## In2Ga5AlN8 (space group P3m1, No. 156)
PET-OMAD-S (machine-learned potential) results
mean atomic volume: 12.3 Å³ per atom

## K2La2Ti3O10 (space group I4/mmm)
CHGNet 0.3.0 (machine-learned potential) results
mean atomic volume: 13.5 Å³ per atom